DFT results

amorphous SiO2 surface with an OH density of 4.1 nm⁻², full inhibitor layer of butyl(dimethylamino)dimethylsilane (bound by SiMe2(nBu)(NMe2) + H* → SiC6H15* + C2H7N), lateral cell area 1.45 nm², 2.1 molecules per square nanometre by r2SCAN+rVV10 (remark: one patch of a glass that a learned potential made; the slab has a lower form) → average Si-O distance in the surface bonds 1.68 angstrom, average Bader partial charge of the largest surface-bound fragment of a molecule 0.87 e, shift in the slab cell's dipole moment on inhibitor coverage, relative to the uninhibited surface (positive end towards vacuum counted as positive) 0.48 e Å
Si2(a) → 2 Si(a) over Mo(110) by r2SCAN+rVV10//rev-vdW-DF2 (remark: the same calculation in rev-vdW-DF2 missed its lab check; the saddle is mainly another motion than the bond's breaking) → barrier height from the adsorbed reactant to the transition state 0.83 eV
the gas-phase dissociative ionization e⁻ + ZnMeI → ZnMe⁺ + I + 2 e⁻ by r2SCAN-D4//ωB97X-D3(BJ) (remark: not checked against measurements) → thermochemical threshold E_th(0 K) 10.90 eV
aqueous conversion of [Fe(C6H4O2)(H2O)4]⁺ (octahedral, sextet, ligand bound by 2 phenolic O) to [Fe(C6H4O2)(H2O)3]⁺ (trigonal bipyramidal, sextet, ligand bound by 2 phenolic O), balanced by liquid water; ligand, in any protonation state: catecholate by LC-ωPBE-D3(BJ)/SMD//B3LYP-D4 with no outer waters (remark: not checked against measurements; a ligand is largely a radical, so the oxidation state is only formal) → standard free energy change ΔG° at 25 °C 4.2 kJ mol⁻¹